DFT results

When P_S in tetragonal CdIn2S4 (space group #141) (site fraction 1/16) is calculated with PBEsol+D3 (remark: doubtful: the moment doesn't fit the electron count, so bands are partly filled on this k-mesh), the total magnetic moment per cell is 0.892 μB and the largest on-site spin moment is 0.170 μB.